According to r2SCAN+U, 2H delafossite CuCrO2 (11-20) (CuCrO2-terminated, with CuCrO2 beneath, from the bulk band edges) has an ionisation energy of 4.74 eV.
According to HSE06, the (30-1) surface of Cu2MgSiSe2S2 in C2 (ending in CuSeS over MgSi, from the bulk band edges) has an ionisation energy of 6.13 eV.
According to r2SCAN+U, alpha-NaFeO2 (10-11) in R-3m (terminated by a half-occupied layer of Na, with O beneath, from the bulk band edges) has an ionisation energy of 4.29 eV.
At the HSE06 level, the (010) surface of InNbO4 in P2/c (ending in 2 O over In, from the bulk band edges) shows an ionisation energy of 7.92 eV.
At the r²SCAN level, Ba3Sc4O9 (01-12) in R-3 (BaO-terminated, with O beneath, from the bulk band edges) shows an ionisation energy of 4.27 eV.
According to r²SCAN, the (100) surface of InAlP2 in P-4m2 (ending in AlP over InP, from the bulk band edges) has an ionisation energy of 5.69 eV.
According to HSE06, Sr4Te3S (1 0 -1) in P2/c (Sr-terminated, with Sr2Te3S beneath, from the bulk band edges) has an ionisation energy of 4.79 eV.
At the r2SCAN+rVV10 level, Rb4Fe2S5 (0 0 1) in P-1 (S-terminated, with Rb beneath, from the bulk band edges) shows an ionisation energy of 3.81 eV.